Simulation summary

With r²SCAN, we obtain for MnIr2B in R3m a magnetization M of 0.00 μB per atom. Calculations on GeSn in Pnnm with r²SCAN yield a magnetization M of 0.00 μB per atom. With r²SCAN, we obtain for C3Ca2 in C2/m a magnetization M of 0.00 μB per atom. Calculations on CoMnSi4 in P4/mmm with r²SCAN yield a magnetization M of 0.00 μB per atom. Calculations on Sc3InN4 in R-3m with r²SCAN yield a magnetization M of 0.00 μB per atom. Calculations on F8H2Mo in P2_1 with r2SCAN+rVV10 yield a magnetization M of 0.00 μB per atom. With r²SCAN, we obtain for B2Ca7 in Pmc2_1 (remark: the magnetic order is undecided) a magnetization M of 0.01 μB per atom. With r2SCAN+U, we obtain for Ni2O4V in Cmmm a magnetization M of 0.00 μB per atom.